Simulation summary

single O atom inserted into amorphous Ni50Zr50, mean across simulation cells, at the energetically most favorable site by r²SCAN (remark: a most stable site has a host atom moved to another place, and a lower one may have been missed; a learned potential made the glass) -> distance from O to the nearest host atom 2.20 Å, coordination number of O 5.3